Calculated properties

- Si-H bond cleavage in Si(GeH₃)₂(SiH₃)-H (a cluster model of SiGe) by F⁻ in aqueous solution, associative pathway, 3 additional explicit waters, etchant concentration 1 mol/L: PBE0-D3(BJ)/SMD//B3LYP-D4 (remark: this method missed its lab check) complexation free energy at 25 °C (reactant complex minus separated reactants) 36.5 kJ mol⁻¹, first transition-state free energy referenced to the reactants at infinite separation (silicon–fluorine bond formation, 25 °C) 61.9 kJ mol⁻¹, G(adduct intermediate) − G(separated reactants) at 25 °C 56.5 kJ mol⁻¹, Gibbs free energy of TS2 (Si–H bond cleavage with H transfer) relative to the separated reactants at 25 °C 123.7 kJ mol⁻¹, Gibbs free energy change from the separated reactants to the product complex at 25 °C 9.5 kJ mol⁻¹
- gas-phase dissociation SiEtF2⁺ → SiF2⁺ + C2H5: ωB97M-V//ωB97X-D3(BJ) (remark: not checked against measurements) E_diss at 0 K 4.87 eV